{"compound": "Li4SrP2", "space_group": "R-3m", "system": "(10-10) surface, 3.7 Å film", "method": "PBEsol", "remark": "doubtful", "workfunction [eV]": 2.41}
{"compound": "Ca3PbF8", "space_group": "P4/mmm", "system": "neutral Ca vacancy (site 2 of 2), 24-atom cell", "method": "PBE", "mean radial shift ⟨Δr⟩ of the defect's first neighbours (negative if inward) [Å]": 0.183, "maximum host-atom displacement [Å]": 0.652}
{"compound": "rhombohedral SbAsI6", "space_group": "R3", "method": "PBEsol", "calculated energy gap [eV]": 1.84}
{"compound": "Cu2NiSn", "space_group": "Cmcm", "system": "(001) surface, 4.3 Å film", "method": "BLYP", "workfunction [eV]": 4.02}
{"compound": "rhombohedral SnBiSbTe4", "space_group": "R3m", "method": "rev-vdW-DF2", "calculated energy gap [eV]": 0.22}
{"compound": "rhombohedral LaBi2FeO6", "space_group": "R3", "system": "lead at the bismuth position (Pb_Bi) (6-fold site), 1 in 8", "method": "r²SCAN+rVV10", "M_tot per cell [Bohr magnetons]": 19, "max. atomic spin moment m_s [Bohr magnetons]": 4.089}
{"compound": "rhombohedral CdGeCl6", "space_group": "R3", "system": "ultrathin sheet, 1 layer", "method": "HSE06@PBE", "calculated energy gap [eV]": 3.88}
{"compound": "monoclinic Ga2AlSb3", "space_group": "Cm", "method": "PET-OMAD-S (machine-learned potential)", "ΔE_f [eV atom⁻¹]": -0.12}
{"compound": "orthorhombic Pd2GeSi", "space_group": "Pmc2_1", "system": "(010) surface plane, 18.5 Å film", "method": "PBE+rVV10L", "electronic DOS in a window of about ±0.2 eV centered on the Fermi energy [states/eV per atom]": 0.388}
{"compound": "Na", "space_group": "P63/mmc", "system": "(0001) surface, 15.5 Å film", "method": "RPBE", "electronic DOS in a window of about ±0.2 eV centered on the Fermi energy [states/eV per atom]": 0.494}
{"compound": "monoclinic W2MoSi6", "space_group": "C2/m", "system": "(100) surface plane, 5.9 Å film", "method": "PBEsol", "remark": "doubtful: it includes the strain energy of another functional's geometry", "surface energy [J m⁻²]": 2.74}
{"compound": "trigonal MgHgZn2S4", "space_group": "P3m1", "system": "(11-20) surface plane, 9.8 Å film", "method": "PBEsol", "nearest-neighbor distance averaged over all atoms [Å]": 2.344, "slab thickness d between the centres of the outermost atoms [Å]": 8.742, "minimum distance between any two atoms [Å]": 2.231}
{"compound": "triclinic As2S3", "space_group": "P-1", "system": "ultrathin sheet, 2 layers", "method": "PBEsol+D3(BJ)", "E_vac − E_VBM [eV]": 5.29}
{"compound": "rock-salt CaSe", "space_group": "Fm-3m", "system": "(110) surface, 4.2 Å film", "method": "LDA", "remark": "doubtful: it includes the strain energy of another functional's geometry", "surface energy [J m⁻²]": 0.82}
{"compound": "γ-InSe", "system": "ultrathin sheet, 3 layers", "method": "PBE+D3(BJ)", "E_vac − E_VBM [eV]": 5.48}
{"compound": "monoclinic GeSi3O8", "space_group": "P2/m", "system": "gallium at the silicon position (Ga_Si) (site 2 of 2), 1 in 12", "method": "PBE", "a-axis length [Å]": 4.320, "unit-cell parameter b [Å]": 2.764, "c [Å]": 8.647, "mean distance between the dopant and its 6 nearest neighbours [Å]": 1.948, "lattice volume change on a per-atom basis [%]": 1.759}